Computed values

1. the aqueous equilibrium [Hf(OH)4(H2O)2] + C2H5NO2 ⇌ [Hf(C2H4NO2)(OH)3(H2O)2] + H2O, ligand, in any protonation state: acetohydroxamate: ωB97M-V/SMD//B3LYP-D4 with 12 explicit outer waters plus a DLPNO-CCSD(T) correction found without them (remark: not checked against measurements, and ωB97M-V/SMD's mean absolute error on binding constants is 1.8 log units) log K at 25 °C 8.1
2. AlMe2Cl adsorbed on bare amorphous InGaZnO4, coverage 0.86 per nm², intact: rev-vdW-DF2//r²SCAN+rVV10 (remark: not checked against measurements; one small patch, and a learned potential made the glass; counts from the monomer, though the vapour can be largely dimers; at best metastable, as a reacted form is lower in r2SCAN+rVV10) E$_{slab}$+ads − E$_{slab}$ − E$_{ads}$,free -2.66 eV
3. an adlayer of CH on Mo(111), 1.2 nm² cell: optB88-vdW//rev-vdW-DF2 (remark: the surface itself rearranges; at best metastable in rev-vdW-DF2) average formation energy per adsorbed species at 10.0 per square nanometre, relative to CH$_4$ and H$_2$ in the gas phase 0.86 eV, average formation energy per adsorbed species at 10.8 per square nanometre, relative to CH$_4$ and H$_2$ in the gas phase 0.96 eV, average formation energy per adsorbed species at 11.6 per square nanometre, relative to CH$_4$ and H$_2$ in the gas phase 1.02 eV
4. loss of one H atom from adsorbed CH$_2$NH to the Co(0001) surface, leaving CHNH* and H*: r²SCAN+rVV10//rev-vdW-DF2 (remark: not checked against measurements) reaction energy E$_{rxn}$, non-interacting separate adsorbates -0.37 eV